Si, complex of In on a lattice site and Al on a lattice site; HSE06 hybrid DFT; binding energy of the complex (> 0 is attractive) for (Al_{Si}-In_{Si})⁰ formed from Al_{Si}⁻ + In_{Si}⁰ + h⁺ 0.89 eV; binding energy of the complex (> 0 is attractive) for (Al_{Si}-In_{Si})⁻ formed from Al_{Si}⁻ + In_{Si}⁰ 0.26 eV; binding energy of the complex (> 0 is attractive) for (Al_{Si}-In_{Si})²⁻ formed from Al_{Si}⁻ + In_{Si}⁻ -0.73 eV
monoclinic ordered Hf₀.₅Zr₀.₅O₂ (Pc, No. 7), complex of Ta substituting for Hf and F substituting for O, an ordered alloy; HSE06 hybrid DFT; binding energy of the complex (> 0 is attractive) for (F_{O}-Ta_{Hf})²⁺ formed from F_{O}⁺ + Ta_{Hf}⁺ -0.25 eV; binding energy of the complex (> 0 is attractive) for (F_{O}-Ta_{Hf})⁺ formed from F_{O}⁺ + Ta_{Hf}⁰ -0.04 eV